| Formula | Space group | System | Theory | Remark | Surface energy [J/m2] |
|---|---|---|---|---|---|
| SnSe2(201) surface | C2/m | - | r²SCAN+rVV10 | - | 0.18 |
| Cs3In2AlTe6 | I4/mcm | (100) surface | r²SCAN+rVV10 | - | 0.28 |
| Pd4LaBaGe2Si2(001) surface | P4/mmm | - | r²SCAN | - | 0.81 |
| Sc8K7SbSe18(331) surface | C2/m | - | r²SCAN+rVV10 | - | 0.43 |
| Ni25Si9(11-20) surface | P-3 | ISPIN = 1 | r²SCAN | - | 2.31 |
| Ni6MoNb(0001) surface | P-6m2 | ISPIN = 1 | r²SCAN | - | 2.30 |
| Ca2PI(0001) surface | R-3m | - | r²SCAN | may be polar | 0.91 |
| TaTi2N3(130) surface | Immm | - | r²SCAN | - | 1.40 |
| ThPdSe2(100) surface | P2_1/c | - | r²SCAN | - | 0.64 |
| GaRh2Mg(20-23) surface | P6_3/mmc | - | r²SCAN | - | 1.52 |
| Ba3HgP8F48(001) surface | Amm2 | - | r²SCAN | - | 0.04 |
| Al2Se3(21-30) surface | P6_1 | - | r²SCAN | perhaps lowered by a distortion | 0.52 |
| Heusler AlNbCo2(211) surface | Fm-3m | - | r²SCAN | - | 2.95 |
| Rh2SnAs | P21 | (10-1) surface | r²SCAN+rVV10 | - | 0.84 |
| LiThCu4 | Cmmm | (131) surface | r²SCAN | - | 1.29 |
| Ti3Zr2N6(100) surface | Cmmm | - | r²SCAN | - | 1.03 |
| Ga27As25N2(-111) surface | P1 | - | r²SCAN | - | 0.68 |
| RhIn7Ca4O16(100) surface | Pm | - | r²SCAN | may be polar | 1.35 |
| HfTa2C2 | Fddd | (100) surface | r²SCAN | - | 2.14 |
| ReTa2RhBi12O28(011) surface | P1 | - | r²SCAN | - | 0.53 |
| Pd21Mn11(101) surface | P4/mmm | - | r²SCAN | - | 1.73 |
| ZnCuAgSiSe4(211) surface | I-4 | - | r²SCAN | - | 0.46 |
| AlGa2N3(100) surface | Imm2 | - | r²SCAN | - | 2.20 |
| GaNi2Si3(101) surface | P-4m2 | ISPIN = 1 | r²SCAN | - | 1.29 |
| CuSr(0001) surface | P6_3/mmc | - | r²SCAN | - | 0.31 |
| CrTbSi(11-20) surface | P-62m | - | r²SCAN | - | 1.58 |
| Bi3SbTeSe3S4 | Cm | (001) surface | r²SCAN+rVV10 | - | 0.23 |
| Al7TlZn8As8S8(01-15) surface | R3m | - | r²SCAN | may be polar | 0.78 |
| NbAlPbCaO6(01-15) surface | R3 | - | r²SCAN | - | 0.98 |
| Y2Ba3Si3O12(110) surface | Ia-3d | - | r²SCAN | - | 1.27 |
| SrZnPF | P4/nmm | (103) surface | r²SCAN | - | 0.77 |
| Bi6InMg8(11-26) surface | R-3 | - | r²SCAN+rVV10 | - | 0.50 |